Simulation summary

## short-circuited W(110)/Hf0.5Zr0.5O2(001)/W(110) capacitor with a polar Pca2_1 film, 8 cation planes thick, ordered alloy, bcc W strained to fit the film, abrupt single-domain model, polarization counted from cubic fluorite, with 1/6 O added for each outermost cation at its top interface, polarized toward the top interface, at the interface that the polarization points away from
r2SCAN+rVV10 results
remark: not checked against measurements
areal density of contacts between oxygen in the film and tungsten in the electrode: 18.9 per nm²
d_min(O_film–W_electrode): 2.06 Å
mean contact distance between the film's oxygen and the electrode's tungsten atoms: 2.18 Å
areal density of contacts between hafnium in the film and tungsten in the electrode: 13.9 per nm²
d_min(Hf_film–W_electrode): 2.94 Å
mean contact distance between the film's hafnium and the electrode's tungsten atoms: 3.47 Å